Calculated properties

compound; space group; case; theory; remark; result
InAl5As2Sb4; P3m1; Se substituting for Sb (site 3 of 4), 1 in 12; r2SCAN+SOC; doubtful: it includes the strain energy of another functional's geometry; substitution energy -0.1 eV
Ru3Co; P-6m2; neutral V_Ru center (next to 12 Ru), 36-atom cell; DFT-r2SCAN; -; "average outward relaxation of the first-neighbor shell around the defect -0.027 Å; largest displacement of a host atom 0.059 Å"
LaNi4Au; P-6m2; -; DFT-r2SCAN; -; "DOS within ~0.4 eV of EF 0.797 states/eV per atom; degree of spin polarisation around EF -49.67 %; largest local spin magnetic moment μ_spin 0.415 Bohr magnetons"
Ni3In; P63/mmc; Ca substituting for In, 1 in 6; PET-OMat-S (machine-learned potential); -; substitution energy 0.8 eV
Co4ZnGa3; R-3m; (11-20) surface, 6.0 Å film; DFT-HSE06; doubtful: the cells may be in different spin or electronic states, so their differences needn't come from the stated change; net spin moment 0.8 μ_B/atom
Nb8SnAu3C4; Imm2; -; DFT-r2SCAN; -; "mass density 10.25 g cm⁻³; avg. NN distance rNN 2.365 Å; lattice parameter a 3.172 Å; lattice parameter b 27.96 Å; lattice parameter c 5.482 Å; Au–neighbour distance averaged over the 12 closest atoms 3.049 Å"
MoTaS2Se2; P-6m2; neutral S vacancy, 24-atom cell; SCAN; -; DOS within ~0.4 eV of EF 0.194 states/eV per atom
SrFeRhAs2; I-4m2; (100) surface, 7.9 Å film; DFT-r2SCAN; -; "avg. NN distance rNN 2.515 Å; film thickness (nucleus to nucleus) 7.723 Å; separation of the closest pair of atoms 2.314 Å"
Zr2NbBi(110); P4/mmm; 10.4 Å film; DFT-PBEsol; -; WF 4.1 eV
In2AlP3; C2221; neutral P vacancy (next to 2 Al and 2 In), 24-atom cell, from the pure elements; PET-OMAD-S (machine-learned potential); -; defect formation enthalpy ΔHf 2.8 eV
TiTa(001); P4/nmm; 12.9 Å film; DFT (LDA); -; WF 3.5 eV
Hf2S3; -; film, in (010) orientation,, about 11 Å thick, with Se for the outermost S; DFT-r2SCAN; -; WF 4.0 eV
ZrNi5B2; Immm; -; DFT-PBEsol; -; volume 10 Å^3/atom
Cu4Al2InGaO8; C2/m; -; SevenNet-l3i5 (machine-learned potential); -; E_form -1.6 eV/atom
CoWP2(11-20); P63/mmc; 8.2 Å film; optB86b-vdW; doubtful: it includes the strain energy of another functional's geometry; surface energy 2.6 J m⁻²
Y3ScO6; R-3; Ta_Sc center (site 2 of 2), 1 in 4; DFT (LDA); doubtful: it includes the strain energy of another functional's geometry; substitution energy 5.1 eV